Computed values

beta-Ga2O3 (C2/m), Hf on Ga's site next to interstitial O, charge 0, spin 1/2, on the Ga site with 6 O at a mean 2.00 Å, about C1 symmetry, nucleus: Ga with 4 O at 1.83 to 1.89 Å, 2.37 Å from the atom with the most spin
functional: DD-PBE0 on HSE06 geometries
remark: this charge is never the stable one
e²qQ/h for ⁶⁹Ga: 27.0 MHz
net unpaired spin inside the atomic Voronoi polyhedron: -0.006 electrons